Simulation summary

orthorhombic RuB2, +0.5% biaxial strain in the (100) plane
functional: HSE06 hybrid DFT
remark: without LO-TO splitting
highest zone-center phonon frequency: 851 cm⁻¹

ordered Ga0.6Al0.4Bi [I-4m2]
functional: PET-OMAD-S (machine-learned potential)
remark: without LO-TO splitting
highest zone-center phonon frequency: 286 cm⁻¹